Computed values

| Compound | Case | Functional | Remark | Shortest Cl-Sc distance from the solute [Å] | Shortest Cl-Al distance from the solute [Å] | Shortest Cl-O distance from the solute [Å] | Shortest Cl-Si distance from the solute [Å] | Voronoi volume of the Cl solute [Å³] |
|---|---|---|---|---|---|---|---|---|
| Cl on the Sc site at the coincidence interface between Al3Sc(111) and O-terminated α-quartz SiO2(0001) | most stable site, one solute atom per 0.87 nm², matched at 3:4 surface cells, rotated by 30°, SiO2 strained by 1.7% and 1.7% | DFT-r2SCAN | an idealized interface, with no sites tried inside the SiO2; the partner has distorted; a lower structure may exist | 2.43 | 2.45 | 2.84 | 3.05 | 19.9 |